Simulation summary

Compound  Symmetry  Case  Method  Calculated width of the largest electronic gap close to E_F [eV]  Calculated ε(lowest unoccupied) − ε(highest occupied) [eV]
GeSi11  C222  C substituting for Ge, 1 in 4  HSE06  1.106  1.106